First-principles data

Crystal & Case & Theory & Remark & Zr 3d core-level shift relative to the perfect crystal [eV] \\
\hline
baddeleyite (ZrO$_{2}$) & Zn$_\text{Zr}$ center, charge -2, atom: Zr with 7 O at 1.98 to 2.31 Å, 3.8 Å from the defect & PBEsol ΔSCF on r2SCAN geometries & such values missed their lab check, which had only other elements & -0.49 \\